Computed values

Compound, System, Method, "Calculated thin-slab energy gap before the reaction step, taking surface states into account [eV]", Vacuum-aligned HOMO level of the starting slab [eV], "E_LUMO (slab, before reaction, vs. vacuum) [eV]", "Calculated thin-slab energy gap with the products still on the surface, taking surface states into account [eV]"
bare hexagonal La2O3(0001), "etch step *LaF + HF(g) → *LaF-F + H (on 1 O) (HF splitting its H-F bond; once the site has reacted with 1 HF), 1.20 nm² cell", HSE06-D3(BJ)//r²SCAN+rVV10, 5.13, -6.24, -1.11, 5.26